Computed values

Crystal  Space group  Method  Remark  Result
Ag2In2SiS6  Cc  r²SCAN  signs depend on the cell's orientation  EO coefficient r11 -2.60 pm/V; EO coefficient r42 -2.09 pm/V; EO coefficient r53 1.23 pm/V; EO coefficient r31 1.23 pm/V; EO coefficient r23 -1.05 pm/V; EO coefficient r13 -1.00 pm/V
KAgNpS3  Cmcm  r²SCAN  -  total magnetic moment per atom 0.50 μB/atom